Simulation summary

formula & symmetry & experimental value & theory & formation energy from the elements [eV atom⁻¹] \\
\hline
SiO$_{2}$ & C2 & SiO2 (phase not stated): formation enthalpy -909 kJ/mol (from combustion enthalpy of the element) & DFT (PBEsol) & -2.85 \\
NaBiTi2O6 & P4/mmm & - & SevenNet-l3i5 (machine-learned potential) & -2.38 \\